## H-covered Ge(001)-2×1, reaction H* + H* → H2(g) (recombinative desorption) at the two atoms of one dimer (Ge-H and Si-H), 2.56 nm² cell
transition-state theory on RPBE//r²SCAN+rVV10 results
remark: r2SCAN+rVV10 missed its lab check on barriers; a higher saddle may lie on the way; other bonds change too; the surface rearranged as it relaxed
log k (base 10, s⁻¹), 300 °C: -3.4
log k (base 10, s⁻¹), 400 °C: -0.9
log k (base 10, s⁻¹), 500 °C: 1.0

## p(2×2)-O/Ir(111) (0.25 ML, fcc hollow), surface Ir atom (bonded to 9 Ir, and to 2 C of the adsorbate; 1.0 Å below the adsorbate-free surface's top heavy atom) beside intact adsorbed pyrrole, adsorbate coverage of 0.98 per nm²
r²SCAN on r²SCAN+rVV10 geometries results
remark: a bond of the surface opens
initial-state Bader charge of Ir (no core hole): 0.05 e
atoms-in-molecules (AIM) charge on Ir with the core vacancy present and its charge counted: -0.10 e

## elementary step Al(C2H5)3* → Al(C2H5)2* + C2H5* over the Al termination of RuAl(100) in the presence of preadsorbed ruthenium (22.3 atoms/nm²), lateral cell area: 1.07 nm²
r²SCAN+rVV10//rev-vdW-DF2 results
remark: the same calculation in rev-vdW-DF2 missed its lab check on clean surfaces' barriers; the program warned about an electronic state; the layer is metastable; no saddle, as the path falls straight to the products; a reactant or product has no intact minimum; further bonds break past the saddle
E_max of the proposed path vs. gas-phase reactant: -4.43 eV

## SiCl4 on the 0.25 ML hcp-O (2×2) precovered Ru(0001) surface, intact molecule, surface coverage 0.99 nm^-2
vdW-DF2 results
remark: not checked against measurements; at best metastable, as a reacted form is lower in r2SCAN+rVV10
Ead (negative values indicate attraction to the surface): -0.48 eV

## V_O defect in amorphous Ga-Zn oxide, Ga/Zn = 2/1, number of atoms: 168, sample index: 1, Fermi level: CBM, reference: ½O2
HSE06 (relaxed in HSE06) results
remark: a learned potential made the glass; not checked against measurements
formation energy of the most stable site plus percolation barrier for migration, charge +2: 5.21 eV

## CH2CO on the Si-terminated IrSi(011) surface (axes b < a < c)
RPBE//rev-vdW-DF2 results
remark: the same calculation in rev-vdW-DF2 missed its lab check on binding energies
harmonic-oscillator adsorption free energy at 10 Pa, 200 °C: 0.19 eV
harmonic-oscillator adsorption free energy at 10 Pa, 300 °C: 0.48 eV
harmonic-oscillator adsorption free energy at 10 Pa, 400 °C: 0.77 eV

## monoclinic ZrO2 (P21/c), interstitial hydrogen atom (H_{i}), defects of charge +1, no scattering by free electrons or holes, mean over crystal directions
HSE06 (partly with r²SCAN force constants) + T-matrix and Boltzmann transport results
remark: the same calculation in r2SCAN missed its lab check on dopants that give free carriers; the defect's scattering is probably a little low; the host's anharmonic force constants fit less well than usual
defect concentration for a 10% reduction in lattice thermal conductivity at 300 K: 3.7e+20 cm^-3

## Ge(100)-(2×1)-H with singly H-terminated dimer atoms, reaction Ge-H* + Hf(NEtMe)4 → Ge-Hf(NEtMe)3* + HNEtMe (ligand exchange on a hydrogen-ended surface), lateral cell area of 1.28 nm²
transition-state theory on ωB97M-V//r²SCAN+rVV10 results
remark: not checked against measurements; a lower path may exist
log10 of the rate coefficient in s⁻¹ for crossing the barrier out of the adsorbed state at 100 °C: 4.9
log10 of the rate coefficient in s⁻¹ for crossing the barrier out of the adsorbed state at 200 °C: 6.5
log10 of the rate coefficient in s⁻¹ for crossing the barrier out of the adsorbed state at 300 °C: 7.5
log10 of the rate coefficient in s⁻¹ for crossing the barrier out of the adsorbed state at 400 °C: 8.2

## wurtzite AlN containing 33.3 at.% scandium relative to total cations, (0001) film, -3% epitaxial strain, one Al32Sc16N48 SQS supercell
r²SCAN+rVV10 results
effective coordination number of Al: 4.0
mean bond length of aluminum atoms: 1.886 Å
effective coordination number of Sc: 4.0
mean bond length of scandium atoms: 2.049 Å
effective coordination number of N: 3.8
mean bond length of nitrogen atoms: 1.923 Å

## WOS + S⁺ + 2e⁻ channel in the electron ionization of gas-phase WOS2
B2GP-PLYP-D3(BJ)//ωB97X-D3(BJ) results
remark: not checked against measurements; a ground state's spin is unsure
thermodynamic threshold energy at 0 K: 15.19 eV

## clean α-Al2O3(0001) surface with an adsorbed Sn_3 cluster, before reaction with the surface
r²SCAN+rVV10 results
remark: this method missed its lab check
energy of the heaped or upright form less the flat-lying form: 1.20 eV

## the aqueous reaction NH2OH + Si(OH)(NH2)2(NHSiH3) → Si(OH)(NH2)2(ONH2) + SiH3(NH2), undissociated molecules at 1 mol/L in pure water, no explicit solvent
LC-ωPBE-D3(BJ)/SMD//B3LYP-D4 results
remark: checked against only a few measurements
reaction free energy at 25 °C: -21.7 kJ/mol